Computed values

PBEsol run on Cu2S (R-3m) finished: lowest zone-center optical phonon frequency (negative if imaginary) = -45.47 cm^-1
PBE run on zinc-blende cadmium selenide, +3% [001] uniaxial strain finished: lowest zone-center optical phonon frequency (negative if imaginary) = 152.9 cm^-1
r²SCAN run on L12 Pt3Sn (Pm-3m), at 2.5 GPa finished: lowest zone-center optical phonon frequency (negative if imaginary) = 90.66 cm^-1
PBEsol run on tetragonal GaYN2 (P4/mmm) finished: lowest zone-center optical phonon frequency (negative if imaginary) = -263.0 cm^-1